Computed values

With DFT (r2SCAN), we obtain for MoWO6 (P4/mmm) (+0.5% biaxial strain in the (001) plane) a calculated band-gap energy of 0.48 eV. Calculations on CoMoNiSi6 (I4mm) ((001) biaxial strain, ε = +3%) with WC yield a calculated band-gap energy of 0.00 eV. With vdW-DF-cx, we obtain for O3PbRb2 (Cmc21) a calculated band-gap energy of 1.24 eV. With HSE06@PBE, we obtain for a sheet of BiCl3 (-1.2% in-plane biaxial strain) a calculated band-gap energy of 4.40 eV.